P63/mmc NbSe2(0001) on P63mc CdS(11-20), fit 2 by r²SCAN+rVV10 (remark: this method failed a lab check: work of separation) -> work of separation 0.263 J/m2